Simulation summary

crystal & space group & case & theory & result \\
\hline
W3Mo & P2/m & +1.5% uniaxial strain along [100] & SevenNet-l3i5 (machine-learned potential) & strain energy 2.453 meV/atom; σ_uniaxial (tensile > 0) 3.228 GPa \\
monoclinic Ru4Ir & Cm & - & r²SCAN & average DOS within approximately ±0.2 eV of the Fermi level 0.738 states/eV per atom \\
BaCaSi4 & P2/m & - & DFT-LDA & calculated energy gap 0.00 eV \\
rhombohedral zinc tin nitride & R3m & - & GGA-PBEsol & atomic volume 13.5 Å³/atom \\
ZrSi3O8 & C2 & - & PET-OMat-S (machine-learned potential) & atomic volume 18.4 Å³/atom \\
trigonal SnWSe4 & P3m1 & at 4 GPa & rev-vdW-DF2 & average DOS within approximately ±0.2 eV of the Fermi level 0.268 states/eV per atom \\
orthorhombic TiRu2NbO8 & Cmmm & - & DFT-LDA & average DOS within approximately ±0.4 eV of the Fermi level 0.591 states/eV per atom; near-EF spin polarization -14.31 %; largest atomic spin magnetic moment 0.562 μ_B \\
orthorhombic TaNb2P3 & Immm & - & DFT-LDA & average DOS within approximately ±0.2 eV of the Fermi level 0.676 states/eV per atom \\